Computed values

## ordered Ga0.75Al0.25As (space group R3m)
DFT-PBEsol results
reciprocal of the direction-averaged inverse hole effective mass: 0.101 m_e
G_Hill: 42.15 GPa
E_VRH: 105.4 GPa
Poisson's ratio (Hill): 0.250
Vickers hardness H_V from an empirical formula: 6.365 GPa

## Al2 As2 In1 P1 (space group I-4m2)
DFT-PBEsol results
reciprocal of the direction-averaged inverse hole effective mass: 0.200 m_e
G_Hill: 35.75 GPa
E_VRH: 91.82 GPa
elastic stiffness coefficient c11: 127.6 GPa
elastic stiffness coefficient c12: 32.30 GPa

## BN (space group F-43m), +3% biaxial strain in the (110) plane, other dimensions held
mBJ results
reciprocal of the direction-averaged inverse hole effective mass: 0.577 m_e

## wurtzite germanium carbide (space group P6_3mc)
TPSS results
reciprocal of the direction-averaged inverse hole effective mass: 0.454 m_e

## Na2Te (space group Fm-3m), -2.4% biaxial strain in the (001) plane, other dimensions held
DFT-PBE results
reciprocal of the direction-averaged inverse hole effective mass: 0.639 m_e
E_strain: 5.604 meV per atom
mean in-plane stress (negative in compression): -1.191 GPa

## rocksalt sodium fluoride, uniaxial [110] strain of -2%
DFT-PBEsol results
reciprocal of the direction-averaged inverse hole effective mass: 2.276 m_e
E_strain: 1.193 meV per atom
σ (uniaxial, tension positive): -1.536 GPa

## rutile stannic oxide, under biaxial strain of +0.75% in the (001) plane
LDA (VWN) results
reciprocal of the direction-averaged inverse hole effective mass: 1.398 m_e

## InAlN2 (space group P3m1)
DFT (LDA) results
reciprocal of the direction-averaged inverse hole effective mass: 0.432 m_e

## rutile germania (space group P4_2/mnm), external pressure of 3 GPa
DFT-PBE results
reciprocal of the direction-averaged inverse hole effective mass: 1.313 m_e

## 3C-silicon carbide, uniaxial [110] strain of +1%
rSCAN results
reciprocal of the direction-averaged inverse hole effective mass: 0.463 m_e
experimental value: unstrained SiC (3C, F-43m): hole mass = 0.45 m_e

## C (space group Fd-3m), -0.8% uniaxial strain along [001]
GLLB-SC results
reciprocal of the direction-averaged inverse hole effective mass: 0.334 m_e
experimental value: unstrained C (diamond, Fd-3m): hole mass = 1.1 m_e (300 K)

## sphalerite-type cadmium telluride, external pressure of 1 GPa
r2SCAN+rVV10 results
reciprocal of the direction-averaged inverse hole effective mass: 0.206 m_e
experimental value: CdTe (zincblende, F-43m) at ambient pressure: hole mass = 0.75 m_e

## ordered CdTe0.25S0.75 (space group Cm)
PBE+D3 results
reciprocal of the direction-averaged inverse hole effective mass: 0.260 m_e

## indium(III) fluoride (space group R-3c)
DFT-PBE results
remark: doubtful
reciprocal of the direction-averaged inverse hole effective mass: 4.424 m_e

## TiPdGe (space group F-43m)
WC results
reciprocal of the direction-averaged inverse hole effective mass: 0.834 m_e

## zincblende boron phosphide
WC results
reciprocal of the direction-averaged inverse hole effective mass: 0.281 m_e